crystal	symmetry	case	functional	remark	result
tetragonal SmNi4As2	P4_2/mnm	-	r²SCAN	-	ρ(300 K) for 8 nm × 8 nm wire (r2SCAN, SOC-corrected where applicable) 37.9 μΩ-cm; Drude relaxation time at 300 K (r2SCAN, with any spin-orbit correction) 14.2 fs; Ziman resistivity ρe-ph at T = 77 K (r²SCAN plus SOC correction, if any) 6.83 μΩ-cm; plasma frequency (r2SCAN, with any SOC correction) 2.76 eV; r2SCAN phonon-limited temperature coefficient of resistivity α at 300 K with any correction for spin-orbit coupling 0.363 % per K; ρ_max/ρ_min over crystal directions 2.11
tetragonal Ti2NbBi (2 2 1) surface	P4_2/mmc	-	r²SCAN	-	workfunction 3.76 eV
rhombohedral Zr3O	R-3c	-	r²SCAN	-	average interband ε2 from 800 to 2500 nm 35.3; average 700–1350 nm optical absorption per particle volume for a small spherical nanoparticle in water 4.4 μm² per μm³; average 400–700 nm optical absorption per particle volume for a small spherical nanoparticle in water 13.3 μm² per μm³
tetragonal ScAsS	P4/nmm	-	r²SCAN	-	ρ_calc 4.62 g/cc; energy above the convex hull of competing phases 59 meV/atom; cohesive energy Ec 4.80 eV per atom; N(EF) 0.08 per eV per atom
orthorhombic Ti3Zn2Ga	Cmmm	-	r2SCAN, for the best-conducting or the mean polarisation	above a zero of ε1 at 0.85 eV that is too damped to count	ħω_p of the lowest plasmon (most conductive polarisation or polarisation average) 15.44 eV
trigonal Ca3Ta6O11	P-3m1	-	r2SCAN+rVV10	-	magnetic moment per atom 0.00 Bohr magnetons per atom
Mg2NiIn8	P4/mmm	-	phonons alone in r2SCAN, at 300 K	-	r2SCAN electron mean free path at 300 K, including any spin-orbit correction 7.2 nm; ρph(300 K) 16.61 μΩ-cm
ZrCoSn	P-62m	-	r²SCAN	-	formation energy from the elements -0.44 eV per atom
trigonal CaAs2O6	P-31m	temperature: 1600	PET-MAD, by classical dynamics at 300 K	-	αL(300 K) from MD with a universal MLIP 8.9 ppm/K
orthorhombic La2CdGe3	Pnma	-	PBEsol	-	ρ_calc 6.95 g/cc; energy above the convex hull of competing phases 8 meV/atom; N(EF) 0.19 per eV per atom
tetragonal LiSc4Ni3	I4/mmm	-	r²SCAN	-	ρ_calc 4.63 g/cc; energy above the convex hull of competing phases 41 meV/atom; cohesive energy Ec 4.27 eV per atom; N(EF) 0.67 per eV per atom
wurtzite-derived Mg2SbN3	Cmc21	-	r²SCAN	-	average volume per atom 13.5 Å^3/atom